Within DD-r2SCAN, interstitial F in monoclinic HfO2 (space group P21/c) (net spin 1 μB at charge 0 and 0 μB at charge -1, in a metastable form at charge -1) (remark: the host also self-traps holes; from an extrapolated curve; such barriers missed their lab check, and real ones can be far lower) is found to have a classical capture barrier from the configuration-coordinate curves (hole capture at charge -1) of 0.07 eV.